Simulation summary

With DFT-HSE06, we obtain for YSc3In2N6 (yttrium scandium indium nitride) (space group P3m1, trigonal) (biaxially strained by +1.5% in the (10-10) plane) a lowest optical phonon at the zone centre (negative if imaginary) of 71.44 cm⁻¹.